DFT results

Task: estimate the HSE06+D3 result for the mercury beryllium fluoride HgBeF$_{2}$ [Fd$\bar{3}$m, No. 227].
Answer: total magnetic moment per atom 0.00 Bohr magnetons per atom

Q: What does r2SCAN give for the potassium cerium nickel phosphide KCeNi$_{2}$P$_{2}$ [P$\bar{3}$m1, No. 164]?
A: The total magnetic moment per atom is 0.00 Bohr magnetons per atom.